Sn2Se3S, sheet by HSE06 => calculated E_gap 1.54 eV
YCu2Ge2 in I4/mmm, (100) surface plane, 4.0 Å thick film by PET-OMat-S (machine-learned potential) => surface energy σ 1.23 J m-2
ScGaAlN3 in Imm2, point defect Vac_N× (site 2 of 3), cell size N_atoms = 30 by PBE => mean radial displacement of the defect's first coordination shell (positive outward) 0.014 Å, maximum host-atom displacement 0.157 Å
ordered CdSe0.75Te0.25 in P4/mmm, point defect Bi_Te, 1/4 substitution by PBEsol => density of states N(E) averaged over approximately EF ± 0.4 eV 0.306 states/eV per atom